NbS2 in Pa-3, #205; rMS-RPBEl (remark: doubtful: it includes the strain energy of another functional's geometry); relative total energy (R3m phase taken as zero) 454.7 meV/atom
CaInI3 in P2_1/m, #11; r2SCAN (remark: doubtful: it includes the strain energy of another functional's geometry); relative total energy (R3m phase taken as zero) -45.92 meV/atom